DFT results

According to DFT-HSE06, a boron–nitrogen defect pair (BC–NC) in 4H-SiC (4H polytype, charge +1, spin 1/2, on the hexagonal site of C and the quasi-cubic site of C, about C1 symmetry) has a total net spin on boron atoms of 0.32 electrons, a total net spin on carbon atoms of 0.47 electrons, a total net spin on nitrogen atoms of 0.00 electrons and a total net spin on silicon atoms of 0.20 electrons. At the r2SCAN on HSE06 geometries level, interstitial B in BN in F-43m (charge +2, spin 1/2, about C3v symmetry) (remark: this charge is never the stable one) shows a total net spin on boron atoms of 0.75 electrons and a total net spin on nitrogen atoms of 0.25 electrons.